Simulation summary

Q: What does PBEsol ΔSCF on r2SCAN+rVV10 geometries give for a surface O atom (bonded to Si, and to Zr of the adsorbate; 0.4 Å below the adsorbate-free surface's top heavy atom) beside the adsorbed product of the step O-Zr(NEtMe)3* + O3 → O-Zr(NEtMe)2(NMeCHMe-OOOH)* (earlier: Zr(NEtMe)4 binds at O-H and loses NEtMe as HNEtMe) on (101) surface of α-cristobalite SiO₂ with a single-silanol density of 4.9 nm⁻² (surface coverage 0.61 nm⁻²) (remark: its lab check passed, but had no case like this; the product may have lower forms)?
A: The O 1s binding energy (referenced to the vacuum level of the adsorbate-free surface, calibrated to one measured line) is 536.15 eV and the EB(O 1s) − EB(substrate O 1s) is -1.79 eV.

Q: What does HSE06 give for Ba on Hf's site next to Nb on Hf's site in monoclinic HfO2 (P21/c) (in its lowest form at each charge) (remark: the pair may not be bound; the supercell may bias an open shell's anisotropy; it may have changed its form; not checked against measurements)?
A: The ε(-2/-3) − E_VBM at ΔV/V = +1.5% (hydrostatic) is 4.972 eV and the ε(-2/-3) − E_VBM at -2% biaxial (001) strain is 5.063 eV.

Q: What does LAK on r2SCAN geometries give for an O atom (bonded to 2 In and 1 Ga; 3.55 Å from the defect) at an O vacancy holding one H (charge +1; as H on metal; the missing O was bonded to 2 In and 2 Ga; nearest metals Ga at 1.9 Å, Ga at 2.2 Å, In at 2.4 Å, In at 2.4 Å and Zn at 3.5 Å) in amorphous In-Ga-Zn oxide (In:Ga:Zn = 2:3:1) (remark: such values missed their lab check; a learned potential made the glass)?
A: The ¹⁷O quadrupolar coupling constant C_Q is 4.21 MHz.

Task: estimate the HISS result for the F–vacancy complex (FO–VO) in corundum (Al₂O₃) (spin-polarized, total moment 0 μB at charge state +3 and 1 μB at charge state +2, not the lowest-energy structure but a metastable one at charge state +2) (remark: the pair isn't bound at some charges; such values missed their lab check).
Answer: vertical emission energy for radiative electron capture at charge state +3 3.23 eV, vertical defect-to-conduction-band transition energy, initial charge +2 6.86 eV, photon energy of vertical emission on hole capture at charge +2, if radiative 2.58 eV and E_abs for hole photoemission to the valence band from q = +3 (vertical) 6.21 eV

Task: estimate the HSE06 on r2SCAN geometries result for an O atom (bonded to 3 In and 1 Zn; 3.34 Å from the defect) at an O vacancy (charge +2; the missing O was bonded to 2 In and 2 Zn; nearest metals Zn at 2.3 Å, In at 2.4 Å, In at 2.4 Å, Zn at 2.7 Å and In at 3.8 Å) in amorphous In-Zn oxide (In:Zn = 5:1) (remark: such values missed their lab check; a learned potential made the glass).
Answer: ¹⁷O quadrupolar coupling constant C_Q -1.89 MHz